Calculated properties

* W2InCuO8 [C2/c], [001]–[010] shear strain: +6.75%: PET-OMat-S (machine-learned potential) strain energy per atom 11.17 meV/atom, σ_shear 4.306 GPa